{"compound": "Ir(hfac)(CO)2 adsorbed on Ir(211) precovered with 5.5 H per nm²", "system": "1.82 nm² cell, hfac: hexafluoroacetylacetonate", "method": "rev-vdW-DF2", "Ir-O bond length within the adsorbate [Å]": 2.26, "longest C-F bond length within the adsorbate [Å]": 1.36}